Simulation summary

We ran PET-OMat-S (machine-learned potential) on SnPb2Si3Ge6 [P31m] (-0.8% biaxial strain in the (0001) plane) and found that its volume is 26.5 Å³ per atom.